Rh3Ir4 (I4/mmm) / DFT-r2SCAN (remark: metallic, and in good metals electrons carry most of the heat) / K/G: 1.62 / longitudinal acoustic velocity: 5.78 km/s / transverse sound velocity: 3.36 km/s / mean sound speed: 3.73 km/s / Debye temperature (Θ_D): 461 K / κ_L,min: 1.2 W/(m·K)
HgCdS2 (P-4m2) / r2SCAN+rVV10 / K/G: 4.33 / longitudinal acoustic velocity: 3.63 km/s / transverse sound velocity: 1.53 km/s / mean sound speed: 1.73 km/s / Debye temperature (Θ_D): 175 K / κ_L,min: 0.43 W/(m·K)
ZrPd2Pt8 (C2/m, #12) / DFT-r2SCAN (remark: metallic, and in good metals electrons carry most of the heat) / K/G: 3.28 / longitudinal acoustic velocity: 4.29 km/s / transverse sound velocity: 2.00 km/s / mean sound speed: 2.25 km/s / Debye temperature (Θ_D): 268 K / κ_L,min: 0.74 W/(m·K)
Ba2AlSn3 (Cm) / DFT-r2SCAN (remark: metallic, and in good metals electrons carry most of the heat) / K/G: 1.48 / longitudinal acoustic velocity: 3.67 km/s / transverse sound velocity: 2.19 km/s / mean sound speed: 2.42 km/s / Debye temperature (Θ_D): 222 K / κ_L,min: 0.42 W/(m·K)
Y4Te2SeS4 (C2/m) / r2SCAN+rVV10 / K/G: 1.93 / longitudinal acoustic velocity: 4.65 km/s / transverse sound velocity: 2.57 km/s / mean sound speed: 2.86 km/s / Debye temperature (Θ_D): 286 K / κ_L,min: 0.61 W/(m·K)
InPSeS3 (P1, #1) / r2SCAN+rVV10 / K/G: 1.85 / longitudinal acoustic velocity: 3.52 km/s / transverse sound velocity: 1.97 km/s / mean sound speed: 2.19 km/s / Debye temperature (Θ_D): 223 K / κ_L,min: 0.49 W/(m·K)
CaMnSi (P4/nmm, #129) / r2SCAN+rVV10 / K/G: 1.30 / longitudinal acoustic velocity: 6.05 km/s / transverse sound velocity: 3.73 km/s / mean sound speed: 4.12 km/s / Debye temperature (Θ_D): 448 K / κ_L,min: 1.0 W/(m·K)
CoGeS (P21, #4) / DFT-r2SCAN / K/G: 1.31 / longitudinal acoustic velocity: 6.63 km/s / transverse sound velocity: 4.08 km/s / mean sound speed: 4.50 km/s / Debye temperature (Θ_D): 552 K / κ_L,min: 1.4 W/(m·K)
Bi3SbO7 (P-1, #2) / DFT-r2SCAN / K/G: 1.83 / longitudinal acoustic velocity: 4.08 km/s / transverse sound velocity: 2.29 km/s / mean sound speed: 2.55 km/s / Debye temperature (Θ_D): 308 K / κ_L,min: 0.79 W/(m·K)
Ca4Pd3Cu (Pmm2) / DFT-r2SCAN (remark: metallic, and in good metals electrons carry most of the heat) / K/G: 2.21 / longitudinal acoustic velocity: 4.06 km/s / transverse sound velocity: 2.16 km/s / mean sound speed: 2.41 km/s / Debye temperature (Θ_D): 251 K / κ_L,min: 0.57 W/(m·K)
SrMg5 (P6/mmm, #191) / DFT-r2SCAN (remark: metallic, and in good metals electrons carry most of the heat) / K/G: 1.42 / longitudinal acoustic velocity: 5.41 km/s / transverse sound velocity: 3.26 km/s / mean sound speed: 3.61 km/s / Debye temperature (Θ_D): 354 K / κ_L,min: 0.72 W/(m·K)
Rb2SbB3O8 (P21/c) / DFT-r2SCAN / K/G: 1.75 / longitudinal acoustic velocity: 5.15 km/s / transverse sound velocity: 2.94 km/s / mean sound speed: 3.26 km/s / Debye temperature (Θ_D): 409 K / κ_L,min: 1.1 W/(m·K)
Sc2PtAl3 (R-3m, #166) / DFT-r2SCAN (remark: metallic, and in good metals electrons carry most of the heat) / K/G: 1.55 / longitudinal acoustic velocity: 6.20 km/s / transverse sound velocity: 3.65 km/s / mean sound speed: 4.05 km/s / Debye temperature (Θ_D): 466 K / κ_L,min: 1.1 W/(m·K)
SbTeSe4 (P2/m) / r2SCAN+rVV10 (remark: metallic, and in good metals electrons carry most of the heat) / K/G: 2.30 / longitudinal acoustic velocity: 3.03 km/s / transverse sound velocity: 1.59 km/s / mean sound speed: 1.78 km/s / Debye temperature (Θ_D): 176 K / κ_L,min: 0.38 W/(m·K)
Sr2Pd3CuSi4 (P-4m2, #115) / DFT-r2SCAN (remark: metallic, and in good metals electrons carry most of the heat) / K/G: 2.31 / longitudinal acoustic velocity: 5.06 km/s / transverse sound velocity: 2.65 km/s / mean sound speed: 2.96 km/s / Debye temperature (Θ_D): 335 K / κ_L,min: 0.83 W/(m·K)
LaNi5Sn (P63/mmc, #194) / DFT-r2SCAN (remark: metallic, and in good metals electrons carry most of the heat) / K/G: 2.96 / longitudinal acoustic velocity: 4.78 km/s / transverse sound velocity: 2.30 km/s / mean sound speed: 2.59 km/s / Debye temperature (Θ_D): 314 K / κ_L,min: 0.87 W/(m·K)
Fe2TaGa (Fm-3m, #225) / DFT-r2SCAN / K/G: 1.62 / longitudinal acoustic velocity: 5.08 km/s / transverse sound velocity: 2.96 km/s / mean sound speed: 3.28 km/s / Debye temperature (Θ_D): 412 K / κ_L,min: 1.1 W/(m·K)
Fe3TiSb2(PO4)6 (P1, #1) / r2SCAN+U / K/G: 2.46 / longitudinal acoustic velocity: 5.12 km/s / transverse sound velocity: 2.63 km/s / mean sound speed: 2.94 km/s / Debye temperature (Θ_D): 371 K / κ_L,min: 1.0 W/(m·K)
WCrSi4 (P4/mmm, #123) / DFT-r2SCAN (remark: metallic, and in good metals electrons carry most of the heat) / K/G: 1.12 / longitudinal acoustic velocity: 7.98 km/s / transverse sound velocity: 5.10 km/s / mean sound speed: 5.60 km/s / Debye temperature (Θ_D): 717 K / κ_L,min: 1.9 W/(m·K)
Au3NbTe2Se2 (Cmm2, #35) / r2SCAN+rVV10 / K/G: 1.93 / longitudinal acoustic velocity: 2.73 km/s / transverse sound velocity: 1.51 km/s / mean sound speed: 1.69 km/s / Debye temperature (Θ_D): 165 K / κ_L,min: 0.34 W/(m·K)
Mg4Ag3Zn2 (C2/m, #12) / DFT-r2SCAN (remark: metallic, and in good metals electrons carry most of the heat) / K/G: 2.63 / longitudinal acoustic velocity: 4.17 km/s / transverse sound velocity: 2.10 km/s / mean sound speed: 2.35 km/s / Debye temperature (Θ_D): 269 K / κ_L,min: 0.69 W/(m·K)
AgUVO6 (P21/c, #14) / DFT-r2SCAN / K/G: 2.05 / longitudinal acoustic velocity: 3.39 km/s / transverse sound velocity: 1.84 km/s / mean sound speed: 2.06 km/s / Debye temperature (Θ_D): 251 K / κ_L,min: 0.66 W/(m·K)
Ti4VGe3 (I4/mcm, #140) / DFT-r2SCAN (remark: metallic, and in good metals electrons carry most of the heat) / K/G: 1.67 / longitudinal acoustic velocity: 6.49 km/s / transverse sound velocity: 3.74 km/s / mean sound speed: 4.16 km/s / Debye temperature (Θ_D): 497 K / κ_L,min: 1.3 W/(m·K)
MgRh6SiP3 (P-6m2, #187) / DFT-r2SCAN (remark: metallic, and in good metals electrons carry most of the heat) / K/G: 3.13 / longitudinal acoustic velocity: 6.15 km/s / transverse sound velocity: 2.91 km/s / mean sound speed: 3.27 km/s / Debye temperature (Θ_D): 406 K / κ_L,min: 1.2 W/(m·K)
TiTaSe4 (P2/m, #10) / r2SCAN+rVV10 (remark: metallic, and in good metals electrons carry most of the heat) / K/G: 1.80 / longitudinal acoustic velocity: 3.21 km/s / transverse sound velocity: 1.81 km/s / mean sound speed: 2.01 km/s / Debye temperature (Θ_D): 212 K / κ_L,min: 0.47 W/(m·K)
In4SnS4 (Pa-3, #205) / r2SCAN+rVV10 / K/G: 1.86 / longitudinal acoustic velocity: 3.39 km/s / transverse sound velocity: 1.90 km/s / mean sound speed: 2.11 km/s / Debye temperature (Θ_D): 211 K / κ_L,min: 0.45 W/(m·K)
MgIr6Ga5 (Cmmm) / DFT-r2SCAN (remark: metallic, and in good metals electrons carry most of the heat) / K/G: 2.27 / longitudinal acoustic velocity: 4.94 km/s / transverse sound velocity: 2.60 km/s / mean sound speed: 2.91 km/s / Debye temperature (Θ_D): 361 K / κ_L,min: 0.98 W/(m·K)
ScPt2B (P6222, #180) / DFT-r2SCAN (remark: metallic, and in good metals electrons carry most of the heat) / K/G: 3.61 / longitudinal acoustic velocity: 4.60 km/s / transverse sound velocity: 2.07 km/s / mean sound speed: 2.33 km/s / Debye temperature (Θ_D): 281 K / κ_L,min: 0.80 W/(m·K)
Sc2Co3Si5 (C2/c, #15) / DFT-r2SCAN (remark: metallic, and in good metals electrons carry most of the heat) / K/G: 1.79 / longitudinal acoustic velocity: 7.51 km/s / transverse sound velocity: 4.25 km/s / mean sound speed: 4.73 km/s / Debye temperature (Θ_D): 591 K / κ_L,min: 1.6 W/(m·K)
FeCo2InN (P4/mmm, #123) / DFT-r2SCAN (remark: metallic, and in good metals electrons carry most of the heat) / K/G: 2.15 / longitudinal acoustic velocity: 6.12 km/s / transverse sound velocity: 3.28 km/s / mean sound speed: 3.66 km/s / Debye temperature (Θ_D): 484 K / κ_L,min: 1.4 W/(m·K)
Sc2W3O12 (P2/c, #13) / DFT-r2SCAN / K/G: 2.45 / longitudinal acoustic velocity: 5.49 km/s / transverse sound velocity: 2.82 km/s / mean sound speed: 3.16 km/s / Debye temperature (Θ_D): 411 K / κ_L,min: 1.2 W/(m·K)
Ca3Ag7Ga2 (R-3m, #166) / DFT-r2SCAN (remark: metallic, and in good metals electrons carry most of the heat) / K/G: 4.24 / longitudinal acoustic velocity: 3.62 km/s / transverse sound velocity: 1.54 km/s / mean sound speed: 1.74 km/s / Debye temperature (Θ_D): 188 K / κ_L,min: 0.49 W/(m·K)